Calculated properties

6-layer stack of BN in Ab Bc Ca Bc Ab Bc stacking, site letters run upward through the stack, cations lowercase and anions uppercase / rev-vdW-DF2 (remark: not checked against measurements; this method probably binds layers somewhat too strongly) / interlayer binding energy per unit area per interface: 21.42 meV/Å^2
hydroxyl-terminated α-Al2O3(0001) (15.3 μ-OH/nm²), band of the O-H stretch of hydrogen-bonded OH bonded to two Al and Hf (2 modes per cell) at the reacting site after the step O-H* + HfBr4 → O-HfBr3* + HBr, A_cell = 1.4 nm² / PBEsol (remark: such values missed their lab check in r2SCAN+rVV10; the product may have lower forms) / ω_harm (intensity-weighted mean): 3157 1/cm
Ga vacancy near the interface between SiO2 and GaN(1-100), 0.6 Å into GaN from interface 2, local environment 3 N + 1 O / HISS (remark: one site in one model; a nearby site is lower; a lower state of another sort isn't counted; includes a wider rearrangement of the stack; not converged with the cell's size; the same calculation in HSE06 missed its lab check) / disproportionation energy U_eff for 2 D^q → D^(q+1) + D^(q−1), q = -1: -0.42 eV / disproportionation energy U_eff for 2 D^q → D^(q+1) + D^(q−1), q = -2: -0.24 eV
amorphous HfO2 bearing 6.7 OH groups per square nanometer, C atom (bonded to 3 H and Si; one of 2 alike) of intact adsorbed SiMe2Cl2, adsorbate coverage of 0.84 per nm² / HSE06 ΔSCF on r²SCAN+rVV10 geometries (remark: not checked against measurements; one small patch, and a learned potential made the glass; at best metastable, as a reacted form is lower; a bond of the surface opens) / core-level C 1s binding-energy shift (relative to C bonded to 3 H and Si in gaseous SiMe2Cl2): -1.55 eV
cubic SrTiO3, Gd substitutional on Ti, at the chemical-potential limit giving the lowest formation energy, Δμ(Gd) = -7.72 eV, Δμ(Ti) = -8.87 eV (elemental references) / r²SCAN with HSE06 band edges (remark: the guest's 4f shell is frozen; not checked against measurements) / E_form at the VBM (q = +1): 2.30 eV / E_form at the VBM (q = -1): 3.43 eV / formation energy ΔEf with the Fermi level at the center of the bandgap: 1.77 eV
a-SiO2 surface, OH coverage 4.1 nm⁻², etch step (*O)2SiF(OH) + HF(g) + NH3(g) → (*O)2SiF2 + H2O(g) + NH3(g) (HF replacing OH, with NH3 as the proton's relay), one Si at the site coordinated before the step to F at 1.59 Å and O at 1.59, 1.61 and 1.63 Å, 1.45 nm² simulation cell / HSE06-D3(BJ)//r²SCAN+rVV10 (remark: not checked against measurements; a proton is already shared or passed in the adsorbed state; one patch of a glass that a learned potential made; one site of one small amorphous model; the reference surface relaxed to a lower form; the surface is metastable, as it has a lower form) / pre-reaction coadsorption energy of both molecules, negative when bound: -1.48 eV
adsorbate-free InSb(110), reaction InCH3(g) → InCH3* (adsorption of a growth species), lateral cell area of 1.80 nm² / r²SCAN+rVV10 (remark: not checked against measurements) / E_ads (negative for exothermic adsorption): -1.68 eV
one adsorbed Hf atom on an Ir(111) substrate / RPBE (remark: the same calculation in r2SCAN+rVV10 missed its lab check on barriers) / lowest-barrier direction's hop activation energy: 0.429 eV
amorphous Al2O3 on β-Ga2O3(-201), Ga atom (bonded to 5 O at 1.90 to 2.04 Å; 2.2 Å from the defect's centre; 2.3 Å into the β-Ga2O3 from the interface) at an O vacancy (charge +2; 0.8 Å into the β-Ga2O3 from the interface) in a stack / HSE06 ΔSCF (remark: atoms' shifts narrowly missed their lab check; one small model of the interface; the glass has partly ordered; includes a wider rearrangement of the stack) / Ga 2p XPS binding-energy shift relative to the mean peak position in defect-free β-Ga2O3: 0.91 eV
CuAl2 (I4/mcm), single additional Al atom, having replaced one Cu by kick-out, that Cu pushed off its site / PBEsol + dilute-defect thermodynamics (remark: not checked against measurements) / effective energy of formation of the defect at low temperature, stoichiometric crystal: 1.56 eV
amorphous 1:1:4 indium-gallium-zinc oxide, O atom (bonded to 1 Ga and 3 Zn at 1.86 to 2.10 Å), non-defective cell, melt-quench realization 5 / HSE06 on r²SCAN geometries (remark: such values missed their lab check; a learned potential made the glass) / C_Q(¹⁷O): 4.34 MHz
HfZrO4 (Pc), pair made of an Al substitutional on Zr and a W substitutional on Hf, polar orthorhombic phase, Hf and Zr in alternate (001) planes, charge -2, spin 3/2, about C1 symmetry, nucleus: Zr with 7 O at 2.02 to 2.41 Å, 3.06 Å from the atom with the most spin / DD-PBE0 on HSE06 geometries (remark: hardly checked against measurements for such a metal; the isotropic part is numerically unsure by about 3 MHz; the isotropic part lacks core polarization) / a_iso(⁹¹Zr): 5.26 MHz
vitreous TiO2, reaction Ti-O + HBr → Ti-Br + H-O of one molecule with one Ti-O bond, attack on the Ti of one TiO5 unit, at a 2.08 Å bond selected for a low-lying TS and product, leaving O shared by 2 Ti at an angle of 143° / r²SCAN+rVV10 (remark: this method missed its lab check on reaction energies; a learned potential made the glass; other bonds change too; the search is unsure in glasses with a metal; the molecule falls apart with no barrier; the attacked bond doesn't fully break) / ΔE_rxn (vs. free molecule + empty glass, negative = favourable): -0.52 eV
stibnite Sb2S3 (Pnma), Ga substitutional on Sb, Wyckoff position 4c, coordinated by 5 S at an average distance of 2.70 Å / r²SCAN+rVV10 with HSE06 band edges (remark: a further charge may be stable; a charge may not be stable; a lower state may be missing) / lowest value of q among the stable charge states: -2 e
Ru (P6_3/mmc), pair of nitrogen and oxygen interstitials, 96-site supercell, N–O distance 2.48 Å, 2 shared host neighbors, N coordinated by 6 Ru and O by 4 Ru / RPBE on rescaled r²SCAN geometries (remark: not checked against measurements) / binding energy (positive for attraction): -0.151 eV
LiNbO3 (R3c), (10-11) surface plane, LiNbO3 structure type, stepped 16.9 Å slab, surface cell 5.50 Å × 9.11 Å, γ = 94°, on one slab face, the Li site 0.80 Å beneath the outermost atom / r2SCAN (remark: may depend on the slab's thickness; the slab may have begun to change phase, so it may depend on the thickness) / QTAIM atomic charge: 0.90 e / nearest Li–O separation: 1.898 angstrom